rhombohedral PbGe2I6 [R-3] by r²SCAN+rVV10 → energy barrier for interlayer sliding 1.30 meV Å⁻², interlayer slip barrier (harder-to-shear interface if there are two) 1.30 meV Å⁻²
MgGa2SiN4 [Pmn21], (110) surface, against: TiO2 by HSE06, as a correction to r²SCAN+rVV10 (remark: about 0.8 eV more on a face of like energy) → HSE06 ionization potential 5.99 eV, HSE06 electron affinity 1.31 eV
La7Y24SnO48 [R-3] by DFT-HSE06 (remark: the magnetic order is undecided) → maximum magnetic moment on an individual atom 0.19 Bohr magnetons, magnetization 0.01 T
hexagonal Bi3OSe3 [P63/m], (10-11) surface plane by r²SCAN+rVV10 → IP 4.09 eV